Computed values

With PBE, we obtain for CuInGeS4 [I-4] ((001) plane strained biaxially by -2.4%) a mean electron mass of 0.20 electron masses. With PET-OMAD-S (machine-learned potential), we obtain for Cu2CaSiTe4 [I-42m] a shear modulus (Hill average) of 6.69 GPa, a Young's modulus (Hill average) of 19.12 GPa, an elastic constant C11 of 65.50 GPa, an elastic constant C12 of 54.18 GPa, an elastic constant C13 of 38.89 GPa and an elastic constant C33 of 42.41 GPa. Calculations on BiP (bismuth phosphide) [R3m] with PET-OMat-S (machine-learned potential) (remark: without LO-TO splitting) yield a top optical phonon of 234 cm⁻¹. With PBEsol, we obtain for ordered In0.25Ga0.75Sb [P-4m2] (P-4m2 site ordering) a computed band gap of 0.0 eV. When In0.25Ga0.75Sb (alloy, F-43m) is measured, the band gap is 0.5 eV (polycrystal, 300 K, electrical and optical).